BeCd7SeTe7 (R3m)
functional: SevenNet-0 (machine-learned potential)
volume: 33.6 Å³/atom

SnMn4Sb3 (P-6m2), up-up-down spin configuration
functional: mBEEF
largest spin moment on one atom: 3.379 μB

LuYN2 (P-3m1), under biaxial strain of +2.4% in the (0001) plane
functional: MS2
theoretical band gap: 0.20 eV

Zr3Pt4Sb4 (I-42m)
functional: HSE06
remark: doubtful: it includes the strain energy of another functional's geometry
formation energy: -1.12 eV/atom

Pt2Ga (P63/mmc)
functional: PET-OMat-S (machine-learned potential)
bulk modulus: 195 GPa

PtSiCSn (Pmm2)
functional: HSE06
density of states within about 0.2 eV of the Fermi level: 0.226 states/eV per atom

NaHTe (P4/nmm)
functional: rev-vdW-DF2
hole mass (harmonic mean over directions): 0.842 m_e
median energy of the optical transitions: 5.199 eV

Co8MoWTa2 (P3m1)
functional: BEEF-vdW
magnetic moment: 0.55 μB/atom